compound; space group; system; functional; result
Nb10Pb7; P-31m; -; HISS; average volume per atom 20.6 A^3/atom
CuF6Hf; R-3m, No. 166; same cell size and shape as MnHfF6; PBEsol; "mean distance to the closest neighbouring atom 2.016 Å; Cu-site bond length averaged over the 6 nearest neighbours 2.068 Å"
B3ReU; P6_3/mmc, No. 194; under uniaxial strain of +1.6% in the [11-20] direction; rMS-RPBEl; computed bandgap 0.00 eV
GeNb4Pd4Si3; Pm, No. 6; uniaxial [010] strain of -3.6%, laterally clamped; r2SCAN; computed bandgap 0.00 eV